Simulation summary

r²SCAN predicts that ScHfNb2C4 (R-3m, rhombohedral) has a crystal density of 8.05 g/cm^3, a formation energy with respect to competing phases of -1 meV per atom, a cohesive energy of 7.54 eV/atom and a N(EF) of 0.22 per eV per atom.

r2SCAN+U gives magnesiochromite (magnesium chromite) a crystal density of 4.39 g/cm^3 and a formation energy with respect to competing phases of -54 meV per atom. When it is measured, the density is 4.39 g/cm³ (293 K).

r²SCAN predicts that Li2O (lithia) (Fm-3m, cubic) has a crystal density of 2.08 g/cm^3, a formation energy with respect to competing phases of -734 meV per atom and a cohesive energy of 3.98 eV/atom. When Li2O (Fm-3m) is measured, the density is 2.013 g/cm³ (CaF2 type) and the cohesive energy is 279.7 kcal/mol (experimental atomization energy per formula unit).

r2SCAN+rVV10 gives BaEr2Se4 (Pnma) a crystal density of 6.68 g/cm^3 and a formation energy with respect to competing phases of -71 meV per atom. Measurements on it find a density of 6.48 g/cm³ (CaFe2O4 type, pycnometric).

r²SCAN gives TlScS2 (P63/mmc, hexagonal) a crystal density of 5.61 g/cm^3, a formation energy with respect to competing phases of -20 meV per atom and a cohesive energy of 4.60 eV/atom.

r²SCAN gives MnPtAl (P63/mmc, hexagonal) a crystal density of 10.30 g/cm^3, a formation energy with respect to competing phases of -14 meV per atom, a cohesive energy of 5.00 eV/atom and a N(EF) of 0.31 per eV per atom.

optB86b-vdW predicts that Bi4SnTe7 (P-3m1, trigonal) has a crystal density of 7.47 g/cm^3 and a formation energy with respect to competing phases of 0 meV per atom.

r²SCAN predicts that spinel dilithium tetrachlorozincate has a crystal density of 2.67 g/cm^3, a formation energy with respect to competing phases of -4 meV per atom and a cohesive energy of 3.18 eV/atom.

r²SCAN gives Ti6Fe7Al16 (Fm-3m, cubic) a crystal density of 4.42 g/cm^3, a formation energy with respect to competing phases of 51 meV per atom, a cohesive energy of 4.41 eV/atom and a N(EF) of 0.46 per eV per atom.

r2SCAN+rVV10 gives Sc2BiSe (R-3m) a crystal density of 6.75 g/cm^3, a formation energy with respect to competing phases of 50 meV per atom, a cohesive energy of 4.73 eV/atom and a N(EF) of 0.51 per eV per atom.

r2SCAN+rVV10 gives Tb2Ni2Sn (P4/mbm, tetragonal) a crystal density of 9.46 g/cm^3, a formation energy with respect to competing phases of 23 meV per atom and a N(EF) of 0.55 per eV per atom.

r2SCAN+rVV10 gives Sc3SbS (C2/c, monoclinic) a crystal density of 4.43 g/cm^3, a formation energy with respect to competing phases of 121 meV per atom, a cohesive energy of 5.00 eV/atom and a N(EF) of 0.70 per eV per atom.

r²SCAN predicts that Cs2WO4 (caesium tungstate) (Pnma, orthorhombic) has a crystal density of 5.19 g/cm^3, a formation energy with respect to competing phases of -139 meV per atom and a cohesive energy of 5.33 eV/atom.

r2SCAN+rVV10 gives Pt3Bi4Se2 (P31m) a crystal density of 11.88 g/cm^3, a formation energy with respect to competing phases of 68 meV per atom, a cohesive energy of 4.06 eV/atom and a N(EF) of 0.32 per eV per atom.

r²SCAN gives AgPd2PtS4 (P42/m, tetragonal) a crystal density of 7.26 g/cm^3, a formation energy with respect to competing phases of 36 meV per atom, a cohesive energy of 3.93 eV/atom and a N(EF) of 0.28 per eV per atom.

r²SCAN gives Sr7Au5 (C2/m) a crystal density of 6.54 g/cm^3, a formation energy with respect to competing phases of 19 meV per atom, a cohesive energy of 3.17 eV/atom and a N(EF) of 0.64 per eV per atom.

r²SCAN predicts that Ti3NiAl2C (R3m, rhombohedral) (ISPIN = 1) has a crystal density of 4.77 g/cm^3, a cohesive energy of 5.49 eV/atom and a N(EF) of 0.647 per eV per atom.

r2SCAN+rVV10 predicts that LaNi4Pt (Cmmm) has a crystal density of 10.71 g/cm^3, a formation energy with respect to competing phases of -24 meV per atom, a cohesive energy of 5.44 eV/atom and a N(EF) of 0.67 per eV per atom.

r²SCAN predicts that Ta2NbPd3 (Pmma, orthorhombic) has a crystal density of 13.33 g/cm^3, a formation energy with respect to competing phases of 81 meV per atom, a cohesive energy of 6.06 eV/atom and a N(EF) of 0.63 per eV per atom.

r2SCANh predicts that Ba7YbCu16O16 (I-42m) has a crystal density of 6.25 g/cm^3 and a formation energy with respect to competing phases of 60 meV per atom.

r²SCAN predicts that CuGeAs2 (I-42d, tetragonal) has a crystal density of 5.59 g/cm^3, a formation energy with respect to competing phases of 33 meV per atom, a cohesive energy of 3.40 eV/atom and a N(EF) of 0.52 per eV per atom.

r²SCAN predicts that Ag3AsS4 (silver tetrathioarsenate) (Pmn21, orthorhombic) has a crystal density of 4.84 g/cm^3, a formation energy with respect to competing phases of -2 meV per atom and a cohesive energy of 3.06 eV/atom.

r²SCAN gives LiTi7Al24 (P4/mmm, tetragonal) a crystal density of 3.27 g/cm^3, a formation energy with respect to competing phases of 19 meV per atom, a cohesive energy of 4.15 eV/atom and a N(EF) of 0.32 per eV per atom.

r2SCAN+rVV10 predicts that ZrSnO3 (Amm2, orthorhombic) has a crystal density of 5.96 g/cm^3, a formation energy with respect to competing phases of 193 meV per atom and a cohesive energy of 6.27 eV/atom.

r²SCAN predicts that GaOF (P41212, tetragonal) has a crystal density of 5.20 g/cm^3, a formation energy with respect to competing phases of 14 meV per atom and a cohesive energy of 4.62 eV/atom.

r²SCAN gives GdNi2Sn (P63/mmc, hexagonal) a crystal density of 9.10 g/cm^3, a formation energy with respect to competing phases of 36 meV per atom, a cohesive energy of 4.61 eV/atom and a N(EF) of 0.53 per eV per atom.

r²SCAN gives CaY3Ti4O12 (Pm, monoclinic) a crystal density of 5.02 g/cm^3, a formation energy with respect to competing phases of 12 meV per atom, a cohesive energy of 6.88 eV/atom and a N(EF) of 0.13 per eV per atom.

r2SCAN+U gives AlTi7F24 (P-1) a crystal density of 3.19 g/cm^3 and a formation energy with respect to competing phases of 6 meV per atom.

r²SCAN gives CdP2 (Pna21) a crystal density of 4.13 g/cm^3, a formation energy with respect to competing phases of -45 meV per atom and a cohesive energy of 2.82 eV/atom. When it is measured, the density is 4.19 g/cm³ (α, single crystal, directly measured density).

r2SCAN+U predicts that Gd2Ni2O5 (P4/mmm, tetragonal) has a crystal density of 8.18 g/cm^3 and a formation energy with respect to competing phases of 276 meV per atom.

r²SCAN gives MnPd7As2 (I4/mmm, tetragonal) a crystal density of 9.86 g/cm^3, a formation energy with respect to competing phases of 18 meV per atom, a cohesive energy of 4.17 eV/atom and a N(EF) of 0.37 per eV per atom.

r²SCAN predicts that GdCo2B2C (I4/mmm, tetragonal) has a crystal density of 7.85 g/cm^3, a formation energy with respect to competing phases of 41 meV per atom, a cohesive energy of 5.96 eV/atom and a N(EF) of 0.37 per eV per atom.